Relaxed structures from a DFT study of these cases:
- MoO2Cl2 adsorbed on a full inhibitor layer of butylphosphonic acid (bound by BuPO3H2 → PC4H10O3* + ½ H2; 5.4 per nm²) on bare Co(0001)
- the reaction [C4H9O3P]H* + MoO2Cl2 → [C4H9O3P]MoOCl2(OH)* at a full inhibitor layer of butylphosphonic acid (bound by BuPO3H2 → PC4H10O3* + ½ H2; 5.4 per nm²) on bare Co(0001)
- the reaction MoO2Cl2 → MoOCl2* + O* at a full inhibitor layer of butylphosphonic acid (bound by BuPO3H2 → PC4H10O3* + ½ H2; 5.4 per nm²) on bare Co(0001)
- the reaction MoO2Cl2 → MoO2Cl* + Cl* at a full inhibitor layer of butylphosphonic acid (bound by BuPO3H2 → PC4H10O3* + ½ H2; 5.4 per nm²) on bare Co(0001)
- MoO2Cl2 adsorbed on a full inhibitor layer of butylphosphonic acid (bound by BuPO3H2 → PC4H10O3* + ½ H2; 5.4 per nm²), less one molecule per cell, on bare Co(0001)
- the reaction MoO2Cl2 → MoOCl2* + O* at a full inhibitor layer of butylphosphonic acid (bound by BuPO3H2 → PC4H10O3* + ½ H2; 5.4 per nm²), less one molecule per cell, on bare Co(0001)
- the reaction [C4H9O3P]H* + MoO2Cl2 → [C4H9O3P]MoOCl2(OH)* at a full inhibitor layer of butylphosphonic acid (bound by BuPO3H2 → PC4H10O3* + ½ H2; 5.4 per nm²), less one molecule per cell, on bare Co(0001)

They can include metastable forms and reference structures, such as a clean host or a free molecule. Learned potentials proposed many of the starting structures, and made any amorphous part.

A slab (C32Co112H80O24P8, net moment 202.1 μB), relaxed in r2SCAN+rVV10 with the first 56 atoms held:
256
Lattice="13.0347 0 0 -6.5174 11.2884 0 0 0 27.5" pbc="T T F"
Co 3.724 0.537 6
Co 10.242 0.537 6
Co -0.466 1.344 6
Co 6.052 1.344 6
Co 1.862 2.15 6
Co 8.38 2.15 6
Co 4.19 2.957 6
Co 10.707 2.957 6
Co 0 3.763 6
Co 6.517 3.763 6
Co 2.328 4.569 6
Co 8.845 4.569 6
Co -1.862 5.375 6
Co 4.655 5.375 6
Co 0.465 6.182 6
Co 6.983 6.182 6
Co -3.724 6.988 6
Co 2.793 6.988 6
Co -1.397 7.794 6
Co 5.121 7.794 6
Co 0.931 8.601 6
Co 7.448 8.601 6
Co -3.259 9.407 6
Co 3.259 9.407 6
Co -0.931 10.213 6
Co 5.586 10.213 6
Co -5.121 11.02 6
Co 1.397 11.02 6
Co 5.121 0.269 8.001
Co 11.638 0.269 8.001
Co 0.931 1.075 8.001
Co 7.448 1.075 8.001
Co 3.259 1.881 8.001
Co 9.776 1.881 8.001
Co -0.931 2.688 8.001
Co 5.586 2.688 8.001
Co 1.397 3.494 8.001
Co 7.914 3.494 8.001
Co 3.724 4.3 8.001
Co 10.242 4.3 8.001
Co -0.465 5.107 8.001
Co 6.052 5.107 8.001
Co 1.862 5.913 8.001
Co 8.38 5.913 8.001
Co -2.328 6.719 8.001
Co 4.19 6.719 8.001
Co 0 7.526 8.001
Co 6.517 7.526 8.001
Co -4.19 8.332 8.001
Co 2.328 8.332 8.001
Co -1.862 9.138 8.001
Co 4.655 9.138 8.001
Co 0.466 9.945 8.001
Co 6.983 9.945 8.001
Co -3.724 10.751 8.001
Co 2.793 10.751 8.001
Co 10.267 0.544 10.032
Co 3.718 0.565 10.048
Co 6.073 1.386 10.036
Co 10.742 2.972 10.042
Co 8.866 4.551 10.017
Co 0.483 6.191 9.996
Co 7.008 6.201 10.013
Co 2.804 7.022 10.034
Co 7.472 8.609 10.026
Co -0.912 10.21 10.036
Co -5.103 11.026 10.04
Co -0.456 1.378 10.054
Co 1.89 2.18 10.078
Co 8.396 2.176 10.068
Co 4.22 2.972 10.139
Co 0.033 3.781 10.119
Co 6.537 3.769 10.077
Co 2.36 4.561 10.086
Co -1.826 5.418 10.109
Co 4.648 5.372 10.06
Co -3.659 7.005 10.079
Co -1.407 7.796 10.07
Co 5.135 7.824 10.062
Co 0.946 8.621 10.085
Co -3.256 9.427 10.059
Co 3.263 9.409 10.068
Co 5.589 10.209 10.075
Co 1.39 11.024 10.074
Co 5.174 0.31 11.864
Co 0.971 1.056 11.915
Co 9.812 1.871 11.944
Co 10.278 4.313 11.934
Co 6.07 5.162 11.926
Co 1.871 5.939 11.878
Co 8.416 5.912 11.867
Co -0.091 7.569 11.944
Co 11.709 0.271 11.975
Co 7.518 1.122 11.993
Co 7.932 3.559 12.042
Co 4.197 6.752 11.953
Co 6.504 7.523 11.968
Co -4.279 8.286 11.987
Co -1.871 9.171 11.981
Co 7.009 9.968 11.979
Co -3.662 10.729 12
Co 2.819 10.787 11.956
Co 3.265 1.865 12.065
Co -0.927 2.68 12.057
Co 5.626 2.693 12.092
Co 1.427 3.499 12.089
Co 3.729 4.327 12.124
Co -0.463 5.101 12.066
Co 2.292 8.319 12.058
Co 4.592 9.168 12.058
Co 0.429 9.961 12.067
Co -2.359 6.712 12.606
O 5.556 6.501 13.53
O 8.84 0.63 13.621
O 0.134 6.405 13.604
O 6.346 10.975 13.646
O -2.692 4.924 13.831
O -2.637 9.914 13.759
O 2.204 7.754 14.001
O 3.244 1.674 14.089
O 5.667 2.35 14.063
O -0.928 2.454 14.135
O 1.247 3.712 14.128
O 8.054 3.833 14.066
O 3.881 4.76 14.138
O -4.591 8.353 14.063
O 4.536 9.324 14.116
O 0.356 10.424 14.051
O -2.283 7.5 14.457
P -3.185 8.705 14.593
P 4.973 5.646 14.699
P 1.107 6.962 14.686
H -1.786 10.925 14.725
P 1.545 11.107 14.702
H 2.02 1.504 14.842
P 9.342 4.247 14.779
H 6.768 4.329 14.751
H 3.154 9.602 14.806
P 5.652 10.15 14.758
P 4.543 1.771 14.898
H 10.857 2.711 14.864
P 0.325 2.811 14.942
H 1.746 4.92 14.907
H 7.389 8.823 14.854
O 4.894 0.332 15.417
O 1.141 1.552 15.384
O 10.034 3 15.414
O 6.141 4.849 15.351
O 2.483 10.07 15.393
O 1.689 5.753 15.482
O 6.682 9.247 15.489
H 8.367 6.171 15.607
H -0.036 8.829 15.622
H 10.791 0.545 15.729
H 7.072 1.701 15.765
H 3.707 7.357 15.769
C 0.224 7.832 15.982
C 7.754 0.914 16.084
C 8.967 5.395 16.092
C 4.553 6.736 16.058
H -0.714 7.275 16.078
H 5.425 7.398 16.113
C 5.101 11.217 16.081
H 12.478 0.58 16.244
H 8.723 1.4 16.232
H -3.874 10.257 16.191
H 3.649 3.467 16.27
H -0.597 4.556 16.25
H -3.104 5.864 16.324
C -3.299 9.328 16.278
C 4.319 2.627 16.466
C -0.219 3.556 16.492
H -2.287 9.629 16.565
H 5.286 3.07 16.719
H -1.082 2.974 16.829
H 8.171 8.039 17.05
H 1.741 4.098 17.176
H 7.533 4.145 17.154
H -0.174 11.04 17.219
C 0.957 7.859 17.325
H 1.798 8.557 17.273
H 3.887 9.886 17.285
C 7.316 0.227 17.371
H 2.815 1.364 17.365
C 8.295 4.898 17.376
H 3.375 5.547 17.424
C 4.346 6.051 17.41
C -3.901 8.449 17.368
C 4.771 10.517 17.397
H -1.622 6.121 17.478
H 1.382 6.873 17.532
C 3.805 1.759 17.616
C 0.852 3.611 17.578
H 5.108 5.28 17.557
H -3.24 7.599 17.569
H 1.509 10.723 17.625
H 4.452 0.888 17.742
H 5.601 9.861 17.679
H 1.141 2.589 17.836
H 7.749 5.744 17.811
H 9.659 3.391 18.075
H 10.275 0.952 18.184
H 6.582 2.043 18.246
H -0.365 9.244 18.329
C 9.26 4.352 18.418
C 11.06 0.253 18.499
C 7.234 1.211 18.529
H 10.126 5.024 18.495
H -0.83 7.563 18.477
H 5.384 7.569 18.513
H 3.651 7.8 18.462
C 0.038 8.239 18.481
H -4.796 10.066 18.459
H 11.969 0.854 18.617
H -0.055 5.297 18.556
C 4.427 7.037 18.57
H 8.224 1.648 18.693
C -4.096 9.244 18.654
H 3.206 3.473 18.779
C 0.41 4.346 18.842
C 3.736 2.529 18.931
H -3.145 9.713 18.933
H 4.75 2.807 19.241
H -1.426 3.225 19.173
H 1.299 4.607 19.427
H 7.478 7.912 19.547
H 5.752 0.12 19.674
H 2.039 1.458 19.747
C -0.543 3.549 19.724
H 7.691 3.624 19.73
H 3.245 10.326 19.732
C 6.735 0.576 19.818
C 8.609 4.213 19.787
C 0.74 8.15 19.828
C -4.602 8.382 19.801
H 1.627 8.789 19.85
C 4.167 10.905 19.828
C 4.298 6.353 19.923
C 3.058 1.731 20.036
H 3.345 5.823 20.005
H 1.073 7.129 20.026
H -3.892 7.581 20.027
H -0.051 2.656 20.117
H 5.095 5.617 20.067
H 3.595 0.803 20.241
H 8.342 5.195 20.186
H 4.949 10.222 20.17
H 0.897 11.08 20.158
H 9.274 3.726 20.504
H 10.527 0.366 20.607
H 6.645 1.311 20.621
H -0.885 4.143 20.575
H 0.087 8.459 20.647
H 4.351 7.071 20.744
H -4.749 8.965 20.712
H 3.001 2.298 20.967

A slab (C32Cl2Co112H80MoO26P8, net moment 204.1 μB), relaxed in r2SCAN+rVV10 with the first 56 atoms held:
261
Lattice="13.0347 0 0 -6.5174 11.2884 0 0 0 32.5" pbc="T T F"
Co 3.724 0.537 6
Co 10.242 0.537 6
Co -0.466 1.344 6
Co 6.052 1.344 6
Co 1.862 2.15 6
Co 8.38 2.15 6
Co 4.19 2.957 6
Co 10.707 2.957 6
Co 0 3.763 6
Co 6.517 3.763 6
Co 2.328 4.569 6
Co 8.845 4.569 6
Co -1.862 5.375 6
Co 4.655 5.375 6
Co 0.465 6.182 6
Co 6.983 6.182 6
Co -3.724 6.988 6
Co 2.793 6.988 6
Co -1.397 7.794 6
Co 5.121 7.794 6
Co 0.931 8.601 6
Co 7.448 8.601 6
Co -3.259 9.407 6
Co 3.259 9.407 6
Co -0.931 10.213 6
Co 5.586 10.213 6
Co -5.121 11.02 6
Co 1.397 11.02 6
Co 5.121 0.269 8.001
Co 11.638 0.269 8.001
Co 0.931 1.075 8.001
Co 7.448 1.075 8.001
Co 3.259 1.881 8.001
Co 9.776 1.881 8.001
Co -0.931 2.688 8.001
Co 5.586 2.688 8.001
Co 1.397 3.494 8.001
Co 7.914 3.494 8.001
Co 3.724 4.3 8.001
Co 10.242 4.3 8.001
Co -0.465 5.107 8.001
Co 6.052 5.107 8.001
Co 1.862 5.913 8.001
Co 8.38 5.913 8.001
Co -2.328 6.719 8.001
Co 4.19 6.719 8.001
Co 0 7.526 8.001
Co 6.517 7.526 8.001
Co -4.19 8.332 8.001
Co 2.328 8.332 8.001
Co -1.862 9.138 8.001
Co 4.655 9.138 8.001
Co 0.466 9.945 8.001
Co 6.983 9.945 8.001
Co -3.724 10.751 8.001
Co 2.793 10.751 8.001
Co 10.262 0.547 10.025
Co 3.726 0.561 10.009
Co -0.468 1.376 10.049
Co 6.075 1.357 10.049
Co 6.552 3.77 10.042
Co 7.005 6.189 10.024
Co -3.718 6.995 10.031
Co 2.809 7.003 10.02
Co 5.139 7.815 10.028
Co 0.949 8.624 10.026
Co 3.264 9.425 10.019
Co -5.097 11.018 10.021
Co 1.882 2.182 10.057
Co 8.372 2.153 10.111
Co 4.197 2.976 10.09
Co 10.734 2.982 10.083
Co 0.03 3.785 10.135
Co 8.872 4.548 10.076
Co 2.346 4.576 10.078
Co -1.838 5.377 10.107
Co 4.646 5.362 10.062
Co 0.456 6.17 10.051
Co -1.383 7.833 10.057
Co 7.489 8.604 10.062
Co -3.228 9.366 10.131
Co -0.958 10.2 10.073
Co 5.606 10.212 10.057
Co 1.369 11.031 10.1
Co 5.123 0.288 11.902
Co 0.956 1.073 11.879
Co 9.832 1.88 11.933
Co 6.106 5.148 11.923
Co 8.429 5.917 11.921
Co 1.893 5.969 11.937
Co 4.225 6.728 11.937
Co -2.322 6.782 11.921
Co 0.015 7.54 11.924
Co 6.504 7.526 11.95
Co -3.671 10.717 11.926
Co 2.807 10.767 11.94
Co 11.685 0.259 11.977
Co 3.257 1.841 12.005
Co 5.6 2.721 11.971
Co 2.306 8.328 11.957
Co 4.58 9.133 11.952
Co 0.359 9.928 12.003
Co 7.022 9.972 11.985
Co -0.892 2.683 12.065
Co 1.462 3.518 12.068
Co 7.915 3.508 12.079
Co 3.767 4.31 12.12
Co 10.266 4.331 12.097
Co 7.508 1.082 12.187
Co -0.477 5.138 12.172
Co -4.263 8.318 12.153
Co -1.905 9.094 12.526
O 5.562 6.504 13.487
O 1.29 7.347 13.517
O 6.229 10.827 13.636
O 8.709 0.2 13.688
O 5.817 1.622 13.656
O 4.437 9.122 13.95
O 3.358 1.345 14
O 10.086 4.607 14.03
O -0.732 2.392 14.085
O 7.901 3.341 14.137
O 1.537 3.437 14.069
O 4.17 4.554 14.091
O -0.389 5.623 14.138
O 0.225 10.001 14.066
O -4.506 7.976 14.188
O -2.135 8.636 14.371
H 10.983 2.265 14.621
H 3.249 9.23 14.609
P 4.716 1.337 14.707
H 6.933 4.245 14.736
H 2.02 4.73 14.692
P 5.134 5.578 14.677
P 0.747 6.464 14.693
H 7.38 8.413 14.676
P 5.582 9.87 14.664
P 1.489 10.576 14.714
H 2.094 1.217 14.804
P 9.266 3.589 14.81
H -0.938 10.608 14.763
O 9.997 2.207 14.887
P 0.534 2.641 14.902
O 1.956 5.61 15.182
P -3.396 8.373 15.218
O 6.563 8.848 15.231
O 2.402 9.424 15.187
O 1.217 1.292 15.31
O 6.397 4.924 15.29
O -1.509 11.238 15.32
H -3.968 10.643 15.373
H 10.651 0.133 15.685
H 3.699 7.144 15.774
H 4.11 3.291 15.859
H 7.14 1.106 15.987
H 0.708 8.403 16.017
C 4.972 10.819 16.045
C 4.686 2.41 16.14
C 4.589 6.582 16.052
C -3.792 9.883 16.133
C 7.727 0.216 16.208
H 5.414 7.289 16.167
C 0.33 7.4 16.169
H -0.755 7.493 16.213
H 12.293 0.237 16.264
H 5.707 2.749 16.336
H -0.476 4.277 16.264
O -3.189 7.26 16.251
H 8.733 0.574 16.44
C 0.199 3.444 16.463
C 9.119 4.133 16.5
H 8.529 5.05 16.52
H -2.825 10.122 16.571
H 1.164 3.881 16.742
H 10.148 4.42 16.724
H -5.757 10.358 16.824
H -1.632 5.931 16.931
H 3.735 9.401 17.117
H 3.044 1.47 17.169
C -4.859 9.922 17.239
H -0.309 10.273 17.161
H 3.515 5.183 17.289
H 2.013 6.666 17.276
C 4.617 10.018 17.301
C 4.083 1.736 17.377
H 9.131 2.17 17.392
C 4.414 5.802 17.354
C 0.946 6.79 17.441
C 0.671 10.699 17.389
H 11.666 2.365 17.503
H 7.589 3.003 17.544
H 5.264 5.126 17.478
H -5.146 8.916 17.528
H 5.436 9.334 17.538
H 4.604 0.8 17.585
H 0.214 1.605 17.591
C -0.298 2.57 17.616
C 8.674 3.143 17.581
H 0.548 5.791 17.601
H 1.347 9.862 17.56
O -1.756 5.859 17.89
H 10.158 0.412 18.228
H 1.718 0.476 18.355
H 3.541 3.534 18.412
Cl 7.648 6.757 18.404
Mo -3.07 7.157 18.358
H 6.514 1.147 18.46
H 5.161 7.424 18.536
O -2.453 8.697 18.547
C -4.494 10.725 18.495
C 4.377 10.933 18.495
C 4.154 2.651 18.596
C 4.342 6.705 18.584
H 3.422 7.295 18.571
H -3.416 10.743 18.645
H 11.818 0.186 18.713
C 7.112 0.252 18.655
H 5.181 3.023 18.699
C 0.73 7.606 18.712
H -0.226 8.127 18.681
H 1.495 8.385 18.763
H 8.114 0.615 18.886
C -0.028 3.243 18.961
H 1.044 3.473 19.021
C 9.098 3.639 18.962
H 10.183 3.775 18.965
H -0.549 4.201 18.987
H 8.676 4.629 19.114
H 2.961 9.687 19.568
H 6.8 10.079 19.63
C 3.917 10.188 19.738
H -0.959 10.398 19.662
C -5.154 10.181 19.755
H 2.656 1.76 19.898
C 3.718 2.008 19.906
H 5.411 5.412 19.95
C 4.451 5.931 19.89
C 0.034 10.807 19.865
H 3.66 5.183 19.987
H -0.031 6.068 20.027
H 1.735 6.18 20.004
C 0.809 6.759 19.973
H -4.766 9.195 20.015
H 4.639 9.423 20.031
H 4.271 1.089 20.106
H 11.531 2.181 20.145
H 0.101 1.447 20.182
H 9.172 1.805 20.151
C -0.434 2.4 20.16
H 7.611 2.63 20.19
C 8.692 2.787 20.154
H 0.672 9.975 20.161
Cl -2.9 6.462 20.575
H -4.977 10.838 20.61
H 3.79 10.867 20.584
H 6.475 0.193 20.72
H 3.891 2.692 20.739
H 4.379 6.599 20.75
H 0.777 7.384 20.869
H -0.219 2.926 21.092
H 8.986 3.292 21.076

A slab (C28Cl2Co112H70MoO23P7, net moment 202.3 μB), relaxed in r2SCAN+rVV10 with the first 56 atoms held:
243
Lattice="13.0347 0 0 -6.5174 11.2884 0 0 0 30" pbc="T T F"
Co 3.724 0.537 6
Co 10.242 0.537 6
Co -0.466 1.344 6
Co 6.052 1.344 6
Co 1.862 2.15 6
Co 8.38 2.15 6
Co 4.19 2.957 6
Co 10.707 2.957 6
Co 0 3.763 6
Co 6.517 3.763 6
Co 2.328 4.569 6
Co 8.845 4.569 6
Co -1.862 5.375 6
Co 4.655 5.375 6
Co 0.465 6.182 6
Co 6.983 6.182 6
Co -3.724 6.988 6
Co 2.793 6.988 6
Co -1.397 7.794 6
Co 5.121 7.794 6
Co 0.931 8.601 6
Co 7.448 8.601 6
Co -3.259 9.407 6
Co 3.259 9.407 6
Co -0.931 10.213 6
Co 5.586 10.213 6
Co -5.121 11.02 6
Co 1.397 11.02 6
Co 5.121 0.269 8.001
Co 11.638 0.269 8.001
Co 0.931 1.075 8.001
Co 7.448 1.075 8.001
Co 3.259 1.881 8.001
Co 9.776 1.881 8.001
Co -0.931 2.688 8.001
Co 5.586 2.688 8.001
Co 1.397 3.494 8.001
Co 7.914 3.494 8.001
Co 3.724 4.3 8.001
Co 10.242 4.3 8.001
Co -0.465 5.107 8.001
Co 6.052 5.107 8.001
Co 1.862 5.913 8.001
Co 8.38 5.913 8.001
Co -2.328 6.719 8.001
Co 4.19 6.719 8.001
Co 0 7.526 8.001
Co 6.517 7.526 8.001
Co -4.19 8.332 8.001
Co 2.328 8.332 8.001
Co -1.862 9.138 8.001
Co 4.655 9.138 8.001
Co 0.466 9.945 8.001
Co 6.983 9.945 8.001
Co -3.724 10.751 8.001
Co 2.793 10.751 8.001
Co 10.253 0.543 10.025
Co -0.463 1.369 10.029
Co 6.067 1.356 10.036
Co 1.875 2.179 10.046
Co 7.002 6.177 10.05
Co 2.807 6.988 10.034
Co -1.384 7.804 10.027
Co 5.127 7.818 10.04
Co 7.472 8.627 10.036
Co -3.234 9.439 10.037
Co 3.736 0.535 10.064
Co 8.384 2.182 10.054
Co 4.2 2.988 10.055
Co 10.733 2.976 10.057
Co 0.021 3.773 10.135
Co 6.543 3.784 10.083
Co 2.342 4.566 10.095
Co 8.852 4.575 10.104
Co -1.831 5.382 10.073
Co 4.676 5.36 10.084
Co 0.465 6.173 10.077
Co -3.714 6.994 10.05
Co 0.941 8.625 10.058
Co 3.283 9.412 10.058
Co -0.898 10.235 10.063
Co 5.61 10.2 10.083
Co -5.103 11.011 10.074
Co 1.403 11.014 10.08
Co 11.666 0.251 11.914
Co 0.935 1.076 11.889
Co 3.274 1.9 11.924
Co 9.782 1.89 11.928
Co 5.59 2.693 11.938
Co 4.229 6.731 11.916
Co 6.575 7.532 11.886
Co -4.162 8.371 11.928
Co -1.86 9.151 11.932
Co 5.162 0.322 11.987
Co 7.508 1.09 11.98
Co 10.26 4.333 11.989
Co 1.883 5.957 11.966
Co -2.299 6.767 11.96
Co 0.011 7.56 11.971
Co 2.321 8.337 11.956
Co 2.834 10.781 11.968
Co -0.973 2.646 12.066
Co 1.392 3.468 12.11
Co 7.881 3.491 12.076
Co 3.708 4.323 12.097
Co -0.467 5.091 12.097
Co 6.089 5.165 12.056
Co 8.455 5.96 12.055
Co 4.617 9.108 12.086
Co 6.98 9.935 12.088
Co 0.439 9.954 12.076
Co -3.723 10.773 12.071
O 8.746 0.583 13.618
O 1.266 7.154 13.57
O 9.602 5.313 13.697
O 5.049 0.981 13.862
O 1.411 2.977 14.039
O 5.911 5.629 14.04
O 6.864 9.963 14.018
O -3.778 11.224 14.036
O -1.015 2.257 14.085
O 7.971 3.468 14.146
O -0.439 5.374 14.091
O 4.602 8.83 14.144
O 0.555 10.072 14.134
O 3.669 4.459 14.153
P 4.075 0.19 14.734
H 10.887 2.956 14.737
P 0.593 6.305 14.694
H 6.345 6.933 14.68
P 1.659 10.949 14.726
H 1.381 0.436 14.795
H 6.637 3.375 14.804
P 9.082 4.324 14.769
H 3.434 9.559 14.786
H -0.856 10.026 14.763
P 0.308 2.355 14.881
P 4.974 4.747 14.885
H 2.37 5.031 14.906
P 5.947 9.1 14.861
O -1.8 10.09 15.113
O 5.718 3.422 15.247
O 6.652 7.742 15.201
O 10.213 3.434 15.343
O 0.755 0.944 15.384
H -0.965 7.889 15.441
O 2.781 10.088 15.366
O 1.727 5.562 15.473
H 6.835 1.324 15.703
H 7.753 5.905 15.944
C -0.111 7.397 15.914
H 3.172 1.938 15.996
C 7.621 0.67 16.086
H 0.643 8.169 16.106
H -0.561 4.09 16.22
C 8.559 5.226 16.22
H 3.988 6.421 16.215
H 5.198 10.85 16.212
C 3.785 1.07 16.261
H 8.476 1.31 16.335
C -0.005 3.181 16.441
C 4.64 5.571 16.436
C 5.648 9.88 16.438
H 9.412 5.866 16.479
H 4.75 1.468 16.586
H 0.965 3.486 16.845
H 5.59 5.987 16.785
H 3.91 8.658 16.893
H 6.625 10.089 16.884
H 11.357 1.921 17.002
H -1.318 5.985 17.018
H -4.298 11.061 16.999
H 3.123 4.198 17.146
H -0.281 10.624 17.074
H 7.305 3.731 17.154
C -0.533 6.722 17.219
C 0.634 11.175 17.314
C 3.134 0.244 17.368
C 8.176 4.343 17.411
C 4.774 9.085 17.409
C -0.763 2.319 17.455
C 4.027 4.688 17.523
H 8.993 3.647 17.628
H 0.312 6.166 17.641
H 1.387 10.428 17.587
H -0.154 1.456 17.738
H -2.712 10.718 17.662
H 4.729 3.89 17.787
H -1.908 8.258 17.831
H 5.351 8.252 17.819
H 3.738 10.826 18.103
H 6.207 1.6 18.215
C -1.036 7.736 18.241
H 2.173 1.942 18.257
H -1.759 3.971 18.399
H 7.07 5.884 18.442
H -0.264 8.499 18.389
C 6.901 0.801 18.508
H 2.986 6.307 18.464
C 4.28 9.978 18.539
C 2.801 1.104 18.58
C -1.134 3.121 18.697
C 7.869 5.166 18.657
H 7.837 1.305 18.774
C 3.679 5.51 18.758
H 8.744 5.776 18.91
H 3.722 1.551 18.973
H 2.485 8.865 19.036
H -0.225 3.554 19.133
H 4.583 6.012 19.122
H 5.141 10.406 19.065
H 10.256 1.859 19.33
H -5.365 11.189 19.299
H 2.151 4.185 19.543
H -2.161 6.338 19.464
O 7.148 8.382 19.51
C 3.385 9.248 19.528
H -1.121 10.864 19.478
H 6.571 3.726 19.631
C -1.381 7.096 19.577
C 6.35 0.055 19.714
C 2.089 0.323 19.673
C 11.177 2.283 19.742
C 7.482 4.293 19.842
C 3.069 4.677 19.876
H -0.507 6.603 20.011
H 3.897 8.388 19.969
H 0.523 10.562 20.04
H -3.811 10.78 20.026
H 11.796 1.45 20.081
H 8.272 3.574 20.073
H 3.759 3.897 20.208
H -1.741 7.834 20.294
H 3.074 9.902 20.345
H 1.85 0.95 20.535
H 6.185 0.727 20.559
H 10.909 2.879 20.617
H 7.299 4.888 20.738
H 2.825 5.294 20.742
Mo 6.924 8.574 21.176
O 6.244 10.085 21.497
Cl 5.559 6.934 21.961
Cl -4.118 8.353 22.241
